Compound	Case	Functional	Remark	Result
Y incorporated in place of Hf in a stack of (010)-oriented monoclinic HfO2 between (110)-oriented molybdenum electrodes with 5.6 additional O per nm²	interface #1, 3.0 Å from the electrode's outermost atomic layer, in the monoclinic phase of HfO2, CN = 7 (O), 9.4×10¹³/cm²	r2SCAN	one site in one model; includes another atom's leaving its site	Bader electron transfer from the defect to the electrode -0.46; minimum bond length at the Y atom (Y–O bond) 2.16 angstrom; net Bader charge of the Y atom 2.19 e
substitutional Al at the Co site 3.0 Å below the Co/Si-terminated CoSi(100) surface	-	RPBE on rescaled rev-vdW-DF2 geometries	the same calculation in rev-vdW-DF2 missed its lab check on pure metals; the clean slab may be magnetic	Al-for-Co substitutional energy E_subst (reference states: pure solid Al, pure ferromagnetic solid Co) 1.19 eV